First-principles data

DFT-PBE gives LaYFe2O6 [P4/mmm] a crystallographic density Dx of 6.492 g/cm3, an average nearest-neighbor distance of 2.064 Å, an a-axis length of 5.407 Å, a cell length c of 3.810 Å and an average Fe-site bond length (6 nearest neighbors) of 1.910 Å.
DFT-PBEsol predicts that CoZnOSe [P3m1, No. 156] has a lowest zone-center optical phonon frequency (negative if imaginary) of 39.61 cm⁻¹.
DFT (LDA) predicts that PbTiCl6 (lead titanium chloride) [R3, No. 146] (ε_biax = +3% in the (0001) plane) has a calculated band gap of 2.00 eV.
DFT-PBE gives Mo3N2 (molybdenum nitride) [R3m, No. 160] an a-axis length of 2.903 Å, a cell length c of 23.27 Å, a crystallographic density Dx of 9.266 g/cm3 and an average nearest-neighbor distance of 2.160 Å.
HSE06@PBE predicts that PbWSe4 (lead tungsten selenide) [I41/a, No. 88] has a calculated minimum direct band gap of 1.107 eV.
DFT-PBEsol predicts that Ta3NbC4 [C2/m] (+3% biaxial strain in the (001) plane) has a V/N of 11.5 Å³/atom.
DFT-HSE06 predicts that a sheet of NdLaBr4 (+6% biaxial strain in its plane) has a calculated band gap of 0.00 eV.
DFT-PBE predicts that InGa2Al3N6 (indium gallium aluminum nitride) [Cm, No. 8] (ε_biax = -2.4% in the (010) plane) has a calculated minimum direct band gap of 2.276 eV.
DFT-PBE gives WSe3 (tungsten selenide) [Pm-3m, No. 221] a compression modulus of 77 GPa.
DFT-PBEsol predicts that In2GaP3 (indium gallium phosphide) [P3m1, No. 156] has a V/N of 23.6 Å³/atom.
DFT-PBEsol gives ScGaIn2N4 (scandium gallium indium nitride) [P-42m, No. 111] a crystallographic density Dx of 5.910 g/cm3, an average nearest-neighbor distance of 2.034 Å, an a-axis length of 4.858 Å, a cell length c of 4.766 Å and an average In-site bond length (4 nearest neighbors) of 2.154 Å.
AM05 predicts that HfMoN2 (hafnium molybdenum nitride) [P-6m2, No. 187] (remark: doubtful: the average over energy may be far from the value at the Fermi level itself, and can even change the other way) has a DOS near EF (about ±0.2 eV) of 0.635 states/eV per atom.
r2SCAN+D3(BJ) predicts that Sn4S4SeTe3 [Pm, No. 6] has an average Sn-site bond length (6 nearest neighbors) of 2.997 Å.
HSE03 predicts that a sheet of B2PN (biaxially strained in plane by -1.5%) has a calculated minimum direct band gap of 2.414 eV.
optB86b-vdW predicts that a sheet of CrNbTe4 (chromium niobium telluride) has a DOS near EF (about ±0.2 eV) of 0.466 states/eV per atom, a near-EF spin polarization of -16.20 % and a maximum site-projected spin moment of 2.682 Bohr magnetons.
DFT-PBEsol gives Cu2InAlO4 (copper indium aluminum oxide) [C2/m, No. 12] (remark: doubtful) a reciprocal of the direction-averaged inverse hole effective mass of 3.041 m0.